Calculated properties

When Ba2BePaS5 [P2_1] is calculated with r2SCAN+rVV10, the absolute value of the spin moment μS at the Pa site (SOC included) is 0.82 μB.

When HfPd6Pt5 [Immm] is calculated with DFT (r2SCAN), the unscreened Drude ħω_p is 3.76 eV, the minimum unscreened plasma energy over polarizations is 3.33 eV, the plasmonic FOM (−Re ε/Im ε) at 633 nm is 0.54, the solar absorptance αs (opaque) is 30 %, the visible light transmittance of a 10 nm film is 20 % and the spectral extent of optical hyperbolicity is 0.00 eV.

When Sc6SiSe3S2 [C2/m] is calculated with DFT (r2SCAN), the modulus of rigidity is 57.8 GPa, the Young's modulus is 143 GPa, the Poisson coefficient is 0.23, the mass density is 4.24 g/cm3, the bulk modulus B is 89.4 GPa and the elastic anisotropy index Aᵁ is 0.55.

When Ca3LaBi3 [P2_13] is calculated with r2SCAN+rVV10, the average net Bader charge per Ca atom is 1.38 e, the average net Bader charge per La atom is 1.47 e and the average net Bader charge per Bi atom is -1.87 e.

We ran DFT (r2SCAN) on La2CrNi3As4 [P-4m2] and found that its elastic tensor component C11 is 174 GPa, its elastic tensor component C12 is 73.5 GPa, its elastic tensor component C13 is 81.9 GPa, its elastic tensor component C33 is 170 GPa, its elastic tensor component C44 is 67.4 GPa and its elastic tensor component C66 is 41.1 GPa.

We ran DFT (r2SCAN) on Zr3IrPdAuZn3 [P-6] and found that its average net Bader charge per Zr atom is 1.67 e, its average net Bader charge per Ir atom is -2.07 e, its average net Bader charge per Pd atom is -1.48 e, its average net Bader charge per Au atom is -1.31 e and its average net Bader charge per Zn atom is -0.05 e.

We ran DFT (r2SCAN) on TaNb2Ga2 [P4/mbm] and found that its absolute value of eQV_zz/h at the niobium nucleus is 16.5 MHz, its highest pure quadrupole resonance frequency of niobium is 2.69 MHz, its principal EFG component Vzz at the Ga site is -2.75 ×10²¹ V/m², its asymmetry parameter of the electric field gradient at Ga is 0.23, its absolute value of eQV_zz/h at the gallium nucleus is 11.4 MHz and its highest pure quadrupole resonance frequency of gallium is 5.73 MHz.

When KZr(HPO4)(PO4) [P2/c] is calculated with DFT (r2SCAN), the m*_DOS (electrons) is 3.0 mₑ, the conduction-band effective DOS at room temperature is 1.3e+20 cm⁻³, the gap to the next-higher conduction band is 0.00 eV, the mh is 8.9 mₑ, the hole DOS effective mass is 12 mₑ and the effective DOS Nv (T = 300 K) is 1e+21 cm⁻³.

We ran r2SCAN+SOC on C18H14ClF3O2 [P2_1] and found that its VB spin splitting is 0.00 meV and its conduction-band spin splitting Δc is 0.00 meV.

We ran DFT (r2SCAN) on CuCrHfS4 [Imma] and found that its bulk modulus divided by modulus of rigidity is 2.19, its longitudinal speed of sound is 5.25 km s⁻¹, its transverse sound velocity is 2.80 km s⁻¹, its Debye velocity is 3.13 km s⁻¹, its Debye temperature θD is 351 K and its glass limit of κ_lat is 0.86 W/(m K).

We ran DFT (r2SCAN) on PdRhO3 [Cmmm] and found that its mass density is 7.64 g/cm3.

We ran r2SCAN+U on Sr3CoRu2O9 [P-3m1] and found that its largest sphere-integrated spin magnetisation is 2.62 μB.

We ran r2SCAN+U on Sr2YCo2GaO7 [Ima2] and found that its principal EFG component Vzz at the Sr site is -3.71 ×10²¹ V/m², its asymmetry parameter of the electric field gradient at Sr is 0.98, its absolute value of eQV_zz/h at the strontium nucleus is 27.3 MHz, its highest pure quadrupole resonance frequency of strontium is 4.18 MHz, its principal EFG component Vzz at the Y site is -3.94 ×10²¹ V/m² and its asymmetry parameter of the electric field gradient at Y is 0.27.

When MgCrB14 [Imma] is calculated with DFT (r2SCAN), the enthalpy of formation is -0.1 eV atom⁻¹.

When CrMnZn [Imm2] is calculated with DFT (r2SCAN), the enthalpy of formation is -0.1 eV atom⁻¹.

When Sc3Rh2Cu [P4/mmm] is calculated with DFT (r2SCAN), the ρλ product along the least favorable axis is 13.3 ×10⁻¹⁶ Ω m².